At the rev-vdW-DF2//r2SCAN+rVV10 level, (1,3-cyclohexadiene)(methylcyclopentadienyl)iridium adsorbed on methyl-functionalized amorphous SiO2 (model of SiOCH) with 2.8 Si-CH3/nm² and 1.4 OH/nm² (lateral cell area: 1.45 nm²) (remark: not checked against measurements; one patch of a glass that a learned potential made; the slab may have a lower form) shows an energy change on adsorption of the intact molecule (negative if bound) of -0.70 eV.
At the rev-vdW-DF2//r2SCAN+rVV10 level, HfCl4 adsorbed on a full inhibitor layer of butanoic acid (bound by nPrCOOH → C4H7O2* + ½ H2; 6.1 per nm²) on pristine Cu(111) (lateral cell area: 1.48 nm²) (remark: not checked against measurements) shows an energy change on adsorption of the intact molecule (negative if bound) of -0.33 eV.
According to r2SCAN+rVV10, HfCl4 adsorbed on a full inhibitor layer of butanal (bound by butanal → C4H7O* + ½ H2; 4.0 per nm²) on pristine W(110) (lateral cell area: 1.48 nm²) (remark: not checked against measurements) has an energy change on adsorption of the intact molecule (negative if bound) of -0.46 eV.
At the r2SCAN+rVV10 level, tricarbonyl(cycloheptatriene)molybdenum adsorbed on a full inhibitor layer of acetylacetone (enol) (bound by Hacac → C5H7O2* + ½ H2; 3.4 per nm²) on clean TiN(100) (lateral cell area: 1.78 nm²) (remark: not checked against measurements; its electronic state is in doubt) shows an energy change on adsorption of the intact molecule (negative if bound) of -0.62 eV.
At the rev-vdW-DF2//r2SCAN+rVV10 level, RuO4 adsorbed on a full inhibitor layer of 1-octanethiol (bound by OctSH → C8H17S* + ½ H2; 5.7 per nm²), less one molecule per cell, on pristine Ru(0001) (lateral cell area: 1.57 nm²) (remark: not checked against measurements; its electronic state is in doubt; the reference layer relaxed to a lower form) shows an energy change on adsorption of the intact molecule (negative if bound) of -3.70 eV.
At the optB88-vdW//r2SCAN+rVV10 level, H2O adsorbed on a full inhibitor layer of 2,2,6,6-tetramethyl-3,5-heptanedione (enol) (bound by Hthd + NH2* → C11H19O2* + NH3; 1.7 per nm²) on a-Si3N4 slab terminated by NH2 (4.3 nm⁻²) and NH (4.3 nm⁻²) (lateral cell area: 1.16 nm²) (remark: r2SCAN+rVV10 missed its lab check on layers' densities and losses; one patch of a glass that a learned potential made; the slab has a lower form) shows an energy change on adsorption of the intact molecule (negative if bound) of -0.35 eV.
At the optB88-vdW//r2SCAN+rVV10 level, HfCl4 adsorbed on a full inhibitor layer of butanethiol (bound by BuSH → C4H9S* + ½ H2; 5.0 per nm²) on Mo(110) with a (2×1) array of threefold-coordinated O adatoms at a coverage of 0.5 ML (lateral cell area: 1.82 nm²) (remark: not checked against measurements) shows an energy change on adsorption of the intact molecule (negative if bound) of -0.64 eV.
According to rev-vdW-DF2//r2SCAN+rVV10, (cyclopentadienyl)trimethoxohafnium adsorbed on a full inhibitor layer of acetylacetone (enol) (bound by Hacac + OH* → C5H7O2* + H2O; 3.3 per nm²) on amorphous HfO2 with 6.7 OH per nm² (1.19 nm² cell) (remark: not checked against measurements; one patch of a glass that a learned potential made) has an energy change on adsorption of the intact molecule (negative if bound) of -0.58 eV.
At the optB88-vdW//r2SCAN+rVV10 level, MoCl5 adsorbed on Si(100)-(2×1), with one OH and one H on each dimer, and every OH on the same side of the row (1.18 nm² cell) (remark: not checked against measurements; a lower, reacted state exists; includes a surface proton's move) shows an energy change on adsorption of the intact molecule (negative if bound) of -1.71 eV.
According to optB88-vdW//r2SCAN+rVV10, pyridine adsorbed on bare TaN(100) (cubic, distorted) (lateral cell area: 1.54 nm²) (remark: not checked against measurements; a structure isn't fully relaxed; its electronic state is in doubt; the ideal slab's distortion is peculiar to this cell) has an energy change on adsorption of the intact molecule (negative if bound) of -2.27 eV.
According to r2SCAN+rVV10, H2 adsorbed on wurtzite CoO(0001) with 5.7 bridging OH per nm² (a model of cobalt's native oxide), carrying the product of MoOF4 → MoOF3* + F* (1.40 nm² cell) (remark: not checked against measurements; the precursor's own reaction is doubtful) has an energy change on adsorption of the intact molecule (negative if bound) of -0.10 eV.
According to rev-vdW-DF2//r2SCAN+rVV10, bis(ethylcyclopentadienyl)ruthenium adsorbed on F-terminated amorphous Al2O3 (7.2 F nm⁻²) (lateral cell area: 1.11 nm²) (remark: not checked against measurements; one patch of a glass that a learned potential made; the slab has a lower form) has an energy change on adsorption of the intact molecule (negative if bound) of -1.14 eV.